the gas-phase dissociation GaMe(OEt)⁻ → Ga(OEt) + CH3⁻ was studied in ωB97M-V//ωB97X-D3(BJ) (remark: not checked against measurements), where its dissociation energy (T = 0 K) equals 2.29 eV.
an N vacancy near the interface of Si3N4 on the polar faces of GaN (4.0 Å into the amorphous Si3N4 from interface 2, the N face, (000-1), of GaN against Si3N4, at a site bonded to 3 Si) was studied in TASK (remark: one site in one model; the defect moves or rebonds away from this site; the same calculation in HSE06 missed its lab check), where its (+1/-1) charge transition level above the VBM of GaN equals 2.71 eV.
Within DFT (PBEsol), wurtzite AlN with La on 16.7% of the cation sites ((0001) film at -1% biaxial strain, one quasi-random Al40La8N48 cell, uniform polarization reversal through the layered hexagonal structure) (remark: the same calculation in r2SCAN+rVV10 missed its lab check; real films switch at far lower fields) is found to have an E_c,int from the path's maximum slope, forward direction of 42.9 MV/cm and an intrinsic coercive field from the maximum slope of the switching path, backward of 43.2 MV/cm.
A Zn atom (bonded to 5 O at 2.00 to 2.17 Å) in a-GaZnO (Ga:Zn = 1:2) (defect-free, quenched sample 2) was studied in LAK on r2SCAN geometries (remark: such values missed their lab check; a learned potential made the glass), where its electric quadrupole interaction constant C_Q(⁶⁷Zn) equals 27.0 MHz.
the gas-phase dissociation Et2S2 → CH3CH2SSCH2 + CH3 (parent molecule: diethyl disulfide) was studied in ωB97M-V//ωB97X-D3(BJ) (remark: not checked against measurements), where its bond dissociation energy (BDE) at 0 K equals 3.57 eV.
O-vacancy defect in a-In-Ga-Zn-O of metal composition In:Ga:Zn = 10:1:1 (atomic) was studied in HSE06 (relaxed in HSE06) (remark: a learned potential made the glass; probably too shallow; leaves out levels buried in the valence band; some of its traps are shallow in r2SCAN, and may ionise in a larger cell), where its σ_sites of the occupied KS defect level, charge 0 equals 0.35 eV.
A vacancy of O next to a vacancy of O in wurtzite ZnO [P63mc] (in its lowest form at each charge) was studied in hybrid DFT (HSE06) (remark: the pair may not be bound; it may have changed its form; not checked against measurements), where its strain-induced shift in formation energy under +2% in-plane biaxial strain on (001), charge state q = 0 equals 250 meV.
Within r2SCAN+rVV10, a Si atom (bonded to 2 H and 2 Cl) of intact adsorbed SiH2Cl2 on Ir(111) slab with a p(2×2) array of O adatoms in threefold fcc positions (¼ monolayer) (coverage 0.98 per nm²) (remark: at best metastable, as a reacted form is lower) is found to have a shortest Si-H bond distance of 1.47 angstrom, a maximum bond distance r_max(Si–H) of 1.55 angstrom, an interatomic distance between bonded Si and Cl atoms of 2.02 angstrom and a vertical position with respect to the top non-H surface atom prior to adsorption of 2.0 angstrom.
Within HSE06-D3(BJ)//r2SCAN+rVV10, the reaction O-H* + Ru(EtCp)2 → O-Ru(EtCp)* + EtCpH (Ru(EtCp)2 = bis(ethylcyclopentadienyl)ruthenium) at a full inhibitor layer of acetylacetone (enol) (bound by Hacac + OH* → C5H7O2* + H2O; 2.8 per nm²) on wurtzite CoO(0001) with 5.7 bridging OH per nm² (a model of cobalt's native oxide) (1.40 nm² cell) (remark: not checked against measurements; other bonds change too) is found to have a ΔE_rxn (separated reactants → adsorbed products) of 3.62 eV and a ΔE_r for non-interacting reactants going to non-interacting products of 3.23 eV.
An O atom (bonded to 1 Ga and 3 Zn; 3.67 Å from the defect) at an O vacancy (charge +2; the missing O was bonded to 1 In, 1 Ga and 1 Zn; nearest metals Ga at 1.9 Å, In at 2.1 Å, Zn at 2.3 Å, Zn at 3.2 Å and Zn at 3.3 Å) in amorphous In-Ga-Zn oxide (In:Ga:Zn = 1:1:4) was studied in DFT (r2SCAN) (remark: such values missed their lab check; a learned potential made the glass; includes a lasting rearrangement of the glass; the sign means little, as η is near 1), where its C_Q(¹⁷O) equals -2.37 MHz and its electric field gradient asymmetry parameter equals 0.96.
Within r2SCAN+rVV10, a tetragonal BaTiO3(001) thin film (space group P4mm) with platinum (001) top and bottom electrodes shorted together (17 cation planes thick, ending in BaO, at -3% biaxial strain, fcc Pt strained to fit the film, single domain, planes counted from the interface that the polarization points away from) (remark: not checked against measurements; an interface reacted) is found to have a layer-averaged cation Bader charge (cation layer 1) of 1.52 e, a layer-averaged cation Bader charge (cation layer 2) of 2.25 e, a layer-averaged cation Bader charge (cation layer 3) of 1.56 e, a layer-averaged cation Bader charge (cation layer 4) of 2.26 e, a layer-averaged cation Bader charge (cation layer 5) of 1.56 e and a layer-averaged cation Bader charge (cation layer 6) of 2.26 e.
Within r2SCAN+rVV10, a free-standing (011) film of 8 cation layers cut from polar orthorhombic (Pca21) Hf0.5Zr0.5O2 (polar axis c, Hf and Zr in alternate planes, with 1 × (NH2⁻ added on the positive face and H⁺ added on the negative face) per 37 Å² cell) (remark: not checked against measurements) is found to have an average bond length of 2-fold coordinated O at the negative polar surface of 2.06 angstrom, a mean Bader charge q_B of oxygen with 2 cation neighbours at the negatively polarised face of -1.31 e, an average bond length of 3-fold coordinated O at the negative polar surface of 2.12 angstrom, a mean Bader charge q_B of oxygen with 3 cation neighbours at the negatively polarised face of -1.31 e, a mean bond distance to the cations for 2-coordinate OH on the negatively polarised face of 2.21 angstrom and a Bader charge averaged over OH species bonded to 2 cations at the surface with negative bound charge of -0.71 e.
Within ωB97M-V//ωB97X-D3(BJ), gaseous ReO2F2⁺ (cation of: difluorodioxorhenium) is found to have a ground state multiplicity M of 1.
a wurtzite Al0.67Sc0.33N (0001) film sandwiched between short-circuited SrO-terminated SrMoO3(001) electrodes (8 cation planes thick, ordered alloy with zigzag chains of the rarer cation, cubic perovskite SrMoO3 strained to fit the film, abrupt single-domain model) was studied in HSE06 band edges on the r2SCAN+rVV10 line-up (remark: this method missed its lab check; an electrode reconstructed; sensitive to spin; carriers spilled into the film in r2SCAN+rVV10, so barriers and fields reflect a pinned band edge, not the interface), where its electron Schottky barrier height with polarization pointing away from the interface equals 2.24 eV, its n-type SBH (polarization into the interface) equals -0.52 eV, its depth of the valence-band maximum below the electrode Fermi level (P away from the interface) equals 0.94 eV and its E_F − E_V at the interface that the polarisation points towards equals 3.70 eV.
Within r2SCAN with HSE06 band edges, the Zn_{i} defect in Ge (remark: a lower state may be missing; this method missed its lab check) is found to have a lower end of the stable charge-state range of 0.00 e.
Within rev-vdW-DF2, an ordered monolayer of the phosphonic acid C4H11O3P (R-PO(OH)2 → RPO3H* + H*, R = butyl, H* on a surface anion) on bare anatase TiO2(101) slab (2.58 molecules per nm², 1 per cell) (remark: this kind of calculation missed its lab check) is found to have a molecular layer thickness, taken as the vertical distance from the uncoated surface's top atom to the layer's top atom, H not counted of 3.7 angstrom.
Within rev-vdW-DF2, Co3 cluster adsorbed on clean MgO(100) (lowest form found, unreacted with the surface) (remark: the same calculation in r2SCAN+rVV10 missed its lab check; a cluster changed between flat and heaped in this method; the flat form isn't level) is found to have an energy gain per atom on clustering of isolated adatoms (positive if clustering is favourable) of 1.33 eV, an adatom detachment energy (one atom, final state an isolated adatom) of 2.11 eV, an E_form per atom (vs. bulk metal) of 2.52 eV and a cohesive energy per atom of the adsorbed cluster, including its bonding to the surface, vs. free atoms (positive = bound) of 2.65 eV.
Butanethiol adsorbed on hydroxylated m-ZrO2(-111) with 4.5 bridging OH/nm² (1.33 nm² cell) was studied in transition-state theory on HSE06-D3(BJ)//r2SCAN+rVV10 (remark: not checked against measurements; includes a rearrangement of the surface), where its Arrhenius activation energy of molecular desorption at 250 °C equals 1.28 eV, its log10 of the rate constant for non-dissociative desorption in s⁻¹ at 150 °C equals 2.6, its log10 of the rate constant for non-dissociative desorption in s⁻¹ at 250 °C equals 5.5, its log10 of the rate constant for non-dissociative desorption in s⁻¹ at 350 °C equals 7.5 and its log10 of the rate constant for non-dissociative desorption in s⁻¹ at 450 °C equals 8.9.
Within DFT (r2SCAN), Al2O3 [R-3c, No. 167] (corundum-type structure, in shear on (0001) along [-1100], other stresses relaxed) is found to have an ε_⊥ (normal to the slip plane) at shear strain γ = 1.4% of 0.0 %, an ε_⊥ (normal to the slip plane) at shear strain γ = 3.5% of 0.1 %, an ε_⊥ (normal to the slip plane) at shear strain γ = 7% of 0.3 %, an ε_⊥ (normal to the slip plane) at shear strain γ = 10.5% of 0.7 %, an ε_⊥ (normal to the slip plane) at shear strain γ = 14% of 1.3 % and an ε_⊥ (normal to the slip plane) at shear strain γ = 17.5% of 2.0 %.
Within transition-state theory on rev-vdW-DF2//r2SCAN+rVV10, the reaction C2H2(g) → C2H2* (addition to dangling bonds; one C atom bonds to each site) at neighbouring atoms of two dimers in one row (bare Ge and bare Ge) on clean Si(001)-2×1 (2.36 nm² cell) (remark: r2SCAN+rVV10 missed its lab check on barriers; a state with two lone dangling bonds may have a lower, spin-polarized form) is found to have a log10 k (s⁻¹) for barrier crossing from the adsorbed state, 800 °C of 11.1 and a log10 k (s⁻¹) for barrier crossing from the adsorbed state, 1000 °C of 11.2.
The reaction O-H* + Cu(acac)2 → O-Cu(acac)* + Hacac (first ligand exchange) on α-cristobalite SiO2(101) terminated by 4.9 non-geminal single silanol groups per nm² (1.63 nm² cell) was studied in rev-vdW-DF2//r2SCAN+rVV10 (remark: not checked against measurements), where its adsorption energy before reaction, E(adsorbed) − E(separated) equals -1.28 eV, its energy change on going from the separated reactants to the separated products equals 0.13 eV, its energy of the separated products relative to the separated reactants, at the best site found equals 0.06 eV, its reaction energy from separated reactants to adsorbed products, before desorption equals -0.89 eV and its ΔE_des of the gaseous product equals 1.02 eV.
Within TASK on r2SCAN+rVV10 geometries, a shorted capacitor of polar (Pca21) Hf0.5Zr0.5O2 (001) between W(110) electrodes (8 cation planes thick, ordered alloy, bcc W strained to fit the film, abrupt single-domain model, polarization counted from cubic fluorite, with 1/2 O added and 1/2 H added for each outermost cation at its top interface, at the bottom electrode) (remark: the same calculation in r2SCAN+rVV10 missed its lab check; includes any change in the interface's bonding) is found to have a ΔΦ_B for electrons (P away from electrode − P toward electrode) of -0.38 eV.
Within HSE06 ΔSCF on r2SCAN+rVV10 geometries, an O atom (in a molecule with no bond to the surface; bonded to H and C; donating an H bond to O) of intact adsorbed HCOOH on Si(100)-(2×1):H,OH with one of each on every dimer and all OH along the same edge of the row (coverage 0.85 per nm²) (remark: not checked against measurements; at best metastable, as a reacted form is lower; less sure, as electrons probably drifted into a level that the hole pulls down) is found to have an O 1s BE shift (ref. O bound to H and C in HCOOH gas) of -2.38 eV.
Within r2SCAN-D4/SMD//B3LYP-D4, the aqueous reaction H2O + S(GeH3)(GeH2OH) → GeH2(OH)2 + SH(GeH3) (undissociated molecules at 1 mol/L in pure water, no explicit solvent) (remark: checked against only a few measurements) is found to have a Δ_rG(25 °C) of 8.8 kJ mol⁻¹.